DFT results

the gas-phase reaction Rh(EtCp)(chd) → Rh(EtCp) + chd, chd: 1,3-cyclohexadiene by RPBE//PBE0-D3(BJ) (remark: not checked against measurements) => ΔH_r(T = 298 K) 277.7 kJ/mol
gas-phase reaction WCl5 + Si(OCH3)(OSiH3)3 → W(OSi(OSiH3)3)Cl4 + CH3Cl, second reactant: a molecular model of a methoxy group; surface modeled: silica by PBE0-D3(BJ)//ωB97X-D3(BJ) (remark: not checked against measurements; strong spin-orbit coupling is left out) => ΔH_r(T = 298 K) -72.0 kJ/mol
gas-phase reaction Ta(NtBu)(NMe2)3 → Ta(NtBu)H(NMe2)2 + MeN=CH2 by r2SCAN-D4//PBE0-D3(BJ) (remark: not checked against measurements) => 298 K reaction enthalpy 190.1 kJ/mol
the gas-phase reaction SiH3(SiCl3) → SiH2 + SiHCl3 by PBE0-D3(BJ) => 298 K reaction enthalpy 249.3 kJ/mol, reaction entropy at 298 K and 1 bar 149 J/(mol K)
the gas-phase oxidative addition IrCl(CO)2 + NH3 → IrH(NH2)Cl(CO)2 by PBE0-D3(BJ)//ωB97X-D3(BJ) (remark: the same calculation in ωB97M-V missed its lab check on transition metals' reaction enthalpies) => ΔH_r(T = 298 K) -46.3 kJ/mol
gas-phase reaction H2O → OH + H by r2SCAN-D4//PBE0-D3(BJ) (remark: not checked against measurements) => ΔH_r(T = 298 K) 478.9 kJ/mol
the gas-phase reaction AlCl2(NHEt) → AlCl2(NH2) + C2H4 by CCSD(T)//PBE0-D3(BJ) (remark: not checked against measurements) => 298 K reaction enthalpy 60.0 kJ/mol
gas-phase reaction Ir(EtCp)(CO)2 → Ir(CO)2 + EtCp by rev-vdW-DF2//PBE0-D3(BJ) (remark: not checked against measurements; spin-orbit coupling is treated only roughly) => ΔH_r(T = 298 K) 383.0 kJ/mol
gas-phase reaction Ir(acac)(cod) → Ir(cod) + acac, acac: acetylacetonate, cod: 1,5-cyclooctadiene by ωB97M(2)//PBE0-D3(BJ) (remark: not checked against measurements) => ΔH_r(T = 298 K) 514.8 kJ/mol
gas-phase abstraction Sc(MeCp)3 + H → Sc(cyclo[C(CH2)CHCHCHCH])(MeCp)2 + H2 by ωB97M-V//ωB97X-D3(BJ) (remark: this method missed its lab check on transition metals' reaction enthalpies) => ΔH_r(T = 298 K) -81.5 kJ/mol, Δ_rG(100 °C, 1 bar) -88.2 kJ/mol, Δ_rG(200 °C, 1 bar) -90.4 kJ/mol, Δ_rG(300 °C, 1 bar) -92.8 kJ/mol, Δ_rG(400 °C, 1 bar) -95.3 kJ/mol
gas-phase oxidative addition Ru(tmm)(CO)2 + CH3CH2I → Ru(C2H5)(tmm)I(CO)2, tmm: trimethylenemethane by PBE0-D3(BJ)//ωB97X-D3(BJ) (remark: the same calculation in ωB97M-V missed its lab check on transition metals' reaction enthalpies; a species has a lower, rearranged form) => ΔH_r(T = 298 K) -37.2 kJ/mol
Ru(dmbd)(CO)2(g) + CH4(g) → RuH(dmbd)(CH3)(CO)2(g) (oxidative addition), dmbd: 2,3-dimethylbutadiene by PBE0-D3(BJ)//ωB97X-D3(BJ) (remark: the same calculation in ωB97M-V missed its lab check on transition metals' reaction enthalpies; a species has a lower, rearranged form; the path may end in a higher isomer of the product) => ΔH_r(T = 298 K) 35.1 kJ/mol
gas-phase reaction RuI3 + NH3 → RuI2(NH2) + HI by CCSD(T)//PBE0-D3(BJ) (remark: not checked against measurements; the program warned about an electronic state) => 298 K reaction enthalpy 65.4 kJ/mol
the gas-phase reaction RuCp2 + SiCl(OSiH3)3 → RuCpCl + Si(OSiH3)3(cyclo[CHCHCHCHCH]), second reactant: a molecular model of a chloride; surface modeled: silica by PW6B95-D3(BJ)//ωB97X-D3(BJ) (remark: not checked against measurements) => ΔH_r(T = 298 K) 262.1 kJ/mol
gas-phase reaction MoHF3 → MoF2 + HF by r2SCAN-D4//PBE0-D3(BJ) (remark: not checked against measurements) => 298 K reaction enthalpy 226.6 kJ/mol
gas-phase reaction Hf(MeCp)2(CH3)2 + SiH3NHSiH3 → Hf(N(SiH3)2)(MeCp)(CH3)2 + MeCpH, second reactant: a molecular model of an imide bridge; surface modeled: silicon nitride; MeCpH: 1-methylcyclopentadiene by PW6B95-D3(BJ)//ωB97X-D3(BJ) (remark: not checked against measurements) => ΔH_r(T = 298 K) 66.7 kJ/mol
gas-phase reaction CF2CCHCCF → CFCCHCCF + F by PBE0-D3(BJ) (remark: not checked against measurements) => ΔH_r(T = 298 K) 449.4 kJ/mol, reaction entropy at 298 K and 1 bar 147 J/(mol K)
gas-phase reaction SiBr2 → SiBr + Br by PBE0-D3(BJ) => ΔH_r(T = 298 K) 358.7 kJ/mol, reaction entropy at 298 K and 1 bar 117 J/(mol K)
gas-phase ligand exchange between AlH(CH3)2 and SiCl4 to form AlH(CH3)Cl and SiCl3CH3 by r2SCAN-D4//ωB97X-D3(BJ) (remark: not checked against measurements) => ΔH_r(T = 298 K) -100.7 kJ/mol
gas-phase ligand exchange between RuCl2(CO)3 and Si2H6 to form RuHCl(CO)3 and SiH3SiH2Cl by PW6B95-D3(BJ)//ωB97X-D3(BJ) (remark: not checked against measurements) => ΔH_r(T = 298 K) -69.2 kJ/mol
gas-phase reaction In(OEt) → In(OH) + C2H4 by ωB97M(2)//PBE0-D3(BJ) (remark: not checked against measurements) => 298 K reaction enthalpy 53.0 kJ/mol
the gas-phase reaction AlH2(OEt) → AlH + EtOH by ωB97M-V//PBE0-D3(BJ) (remark: not checked against measurements) => 298 K reaction enthalpy 248.3 kJ/mol, free energy change ΔG for the reaction at 298 K, 1 bar 210 kJ/mol, free energy change ΔG for the reaction at 500 K, 1 bar 183 kJ/mol, free energy change ΔG for the reaction at 700 K, 1 bar 156 kJ/mol
gas-phase oxidative addition Ir(C2H4)Cp + HCl → IrH(C2H4)CpCl by r2SCAN-D4//ωB97X-D3(BJ) (remark: the same calculation in ωB97M-V missed its lab check on transition metals' reaction enthalpies) => ΔH_r(T = 298 K) -196.0 kJ/mol
gas-phase reaction SiI(CH3)3 → SiI(CH3)2 + CH3 by ωB97M-V//PBE0-D3(BJ) (remark: not checked against measurements) => ΔH_r(T = 298 K) 389.0 kJ/mol
the gas-phase reaction PhEt → cyclo[C(CHCH3)CHCHCHCHCH] + H, PhEt: ethylbenzene by ωB97M(2)//PBE0-D3(BJ) (remark: not checked against measurements) => ΔH_r(T = 298 K) 370.4 kJ/mol
gas-phase reaction HfF4 + H2S → HfF3(SH) + HF by ωB97M(2)//PBE0-D3(BJ) (remark: not checked against measurements) => 298 K reaction enthalpy 88.4 kJ/mol
the gas-phase ligand exchange ZrCl4 + AlH3 → ZrHCl3 + AlH2Cl by PW6B95-D3(BJ)//ωB97X-D3(BJ) (remark: not checked against measurements) => ΔH_r(T = 298 K) 37.6 kJ/mol
gas-phase oxidative addition of SiH2Cl2 to Ru(CO)4 to form Ru(SiH2Cl)Cl(CO)4 by ωB97M-V//ωB97X-D3(BJ) (remark: this method missed its lab check on transition metals' reaction enthalpies) => ΔH_r(T = 298 K) -108.9 kJ/mol, Δ_rG(100 °C, 1 bar) -42.0 kJ/mol, Δ_rG(200 °C, 1 bar) -23.5 kJ/mol, Δ_rG(300 °C, 1 bar) -5.2 kJ/mol, Δ_rG(400 °C, 1 bar) 13.1 kJ/mol
silyl-transfer reaction RuF5 + Si2H6 → Ru(SiH3)F4 + SiH3F in the gas phase by PBE0-D3(BJ)//ωB97X-D3(BJ) (remark: not checked against measurements; spin-contaminated; a species has a lower, rearranged form; a species is a high-lying doublet, not what would really form) => ΔH_r(T = 298 K) -220.4 kJ/mol
gas-phase reaction Zr(NHEt)(NMe2)3 → Zr(NH2)(NMe2)3 + C2H4 by PBE0-D3(BJ) (remark: not checked against measurements) => 298 K reaction enthalpy 82.0 kJ/mol, reaction entropy at 298 K and 1 bar 169 J/(mol K)
gas-phase reaction MoOF4 + Si(NH2)4 → Mo(NHSi(NH2)3)(OH)F4, second reactant: a molecular model of an amino group; surface modeled: silicon nitride by r2SCAN-D4//ωB97X-D3(BJ) (ωB97X-V for some structures) (remark: not checked against measurements; a species has a lower, rearranged form) => ΔH_r(T = 298 K) 13.1 kJ/mol
gas-phase oxidative addition Mo(CH2CHCH2)Cp(CO) + NH3 → MoH(CH2CHCH2)(NH2)Cp(CO) by r2SCAN-D4//ωB97X-D3(BJ) (remark: the same calculation in ωB97M-V missed its lab check on transition metals' reaction enthalpies) => ΔH_r(T = 298 K) -25.3 kJ/mol